With r2SCAN+U, we obtain for FeScTeO6 (P42nm) an electrons per atom (filled shells, Te 5p) of 1.2, a band centre from the valence band top (filled shells, Te 5p) of -5.68 eV, an electrons per atom (filled shells, O 2p) of 5.1 and a band centre from the valence band top (filled shells, O 2p) of -2.69 eV.
Calculations on LuTa7O19 (P-6c2) with r²SCAN yield a mean Bader basin volume (Lu) of 13.1 Å³, a mean Bader basin volume (Ta) of 8.9 Å³ and a mean Bader basin volume (O) of 13.2 Å³.
Calculations on RuPd3Al4 (P4/mmm) with r²SCAN yield a permittivity at 633 nm (ε1) of -6.2 and a permittivity at 633 nm (ε2) of 9.9.
With r2SCAN+rVV10, we obtain for C12H15N3O7S (P21) an electrons per atom (filled shells, N 2p) of 3.8, a band centre from the valence band top (filled shells, N 2p) of -6.13 eV, an electrons per atom (filled shells, S 3p) of 1.4 and a band centre from the valence band top (filled shells, S 3p) of -7.54 eV.
With HSE06, we obtain for RbK2P (Fm-3m) a calculated least direct gap of 1.85 eV and a calculated band gap with spin-orbit coupling of 1.80 eV.
Calculations on Sc2ZnIn (Fm-3m) with r²SCAN yield a plasma frequency of 3.24 eV, a rms Fermi velocity of 3.25 ×10⁵ m/s, a resistivity times mean free path of 17.0 ×10⁻¹⁶ Ω m² and a spin polarisation of current of -14 %.
Calculations on Pb3MnBr8 (C222) with r2SCAN+U+rVV10 yield a sizes of spin moments (with spin-orbit coupling, Mn) of 4.57 μB and a net spin moment (with spin-orbit coupling) of 5.00 μB per formula unit.
With r²SCAN, we obtain for MnNi2ZnN (P4/mmm) a quadrupole coupling size (Ni) of 3.66 MHz, a highest NQR line (Ni) of 1.85 MHz, a field gradient Vzz (Zn) of 0.62 ×10²¹ V/m², a field gradient's asymmetry (Zn) of 0.00, a quadrupole coupling size (Zn) of 1.83 MHz and a highest NQR line (Zn) of 0.549 MHz.